copper cadmium titanium sulfide Cu2CdTiS4 (I-42m, no. 121), -2.25% biaxial strain in the (110) plane, other dimensions held by DFT (PBEsol) -> lowest Γ-point phonon frequency excluding acoustic modes (imaginary reported as negative) 46.00 cm⁻¹
InBTeF4 (F-43m, no. 216), on the lattice of InBSeF4 by LAK (remark: doubtful) -> density of states N(E) averaged over approximately EF ± 0.2 eV 0.029 states/eV per atom